DFT results

Within optB88-vdW, Al1 In3 N4 [P-43m, No. 215] ((001) biaxial strain, ε_∥ = +2%, ε_⊥ = 0) is found to have a calculated E_g (direct) of 0.364 eV.

K2 Li1 Na1 O4 Zn2 [Cm, No. 8] (lattice parameters set to Rb2NaLiZn2O4 values) was studied in hybrid DFT (HSE06), where its calculated E_g (direct) equals 3.052 eV.

Al1 Ga2 N2 P1 [Imm2, No. 44] ((001) biaxial strain, ε_∥ = +2.4%, ε_⊥ = 0) was studied in r²SCAN0, where its calculated E_g (direct) equals 2.054 eV.

Within TASK, K1 La2 Nb1 O6 [C2/m, No. 12] (+2% (001) biaxial strain) is found to have a calculated E_g (direct) of 5.114 eV.

KNaMg2P2 [P4mm] was studied in hybrid DFT (HSE06), where its calculated E_g (direct) equals 2.270 eV.

half-Heusler VRuSb [F-43m] was studied in PBE0, where its calculated E_g (direct) equals 2.521 eV.

Within PBE0, Ca2 S4 Se1 Zn3 [I-4m2, No. 119] is found to have a calculated E_g (direct) of 3.824 eV.

Within DD-RSH-CAM, F6 I1 K1 [R-3, No. 148] is found to have a calculated E_g (direct) of 7.697 eV.

Within r²SCAN+D4+SOC, Fr1 Li3 S2 [P-3m1, No. 164] (-1% (10-10) biaxial strain) is found to have a calculated E_g (direct) of 3.175 eV.

Within r²SCAN+D4, Al3 B1 N4 [P-43m, No. 215] (at 4.5 GPa) is found to have a calculated E_g (direct) of 3.992 eV.

Within DFT (r2SCAN), CsInBr2 [R-3m] (+0.75% biaxial strain in the (0001) plane) is found to have a calculated E_g (direct) of 3.199 eV.

La1 O2 Rb1 [R-3m, No. 166] was studied in HSE06@PBE, where its calculated E_g (direct) equals 4.929 eV.